DFT results

θ-Al₂O₃, Naᵢ migration, 1+ charge state by HSE06 → migration energy (Em) parallel to [0 1 0] 0.39 eV
Ti5Ge3 in P63/mcm, Ti migration by the vacancy mechanism, path: the easiest by r2SCAN on a learned potential's paths → migration energy barrier 1.71 eV